Simulation summary

Q: What does r2SCAN give for B4PAs2Sb (Pmm2, orthorhombic)?
A: The volume per atom is 14.2 Å³/atom.

Task: estimate the PBEsol result for In3AlN3P (P3m1, trigonal).
Answer: E_f -0.17 eV atom⁻¹